Calculated properties

At the DFT-r2SCAN level, Ag substituting for Sc at the Σ5 (210)[001] symmetric tilt grain boundary in L12 Al3Sc (substituting on the most compressed Sc site, one solute atom per 1.12 nm²) (remark: not checked against measurements; the solute relaxes over 1 Å off that site) shows a segregation energy from substitutional solution in the Al3Sc bulk (negative when the solute is bound) of -1.06 eV.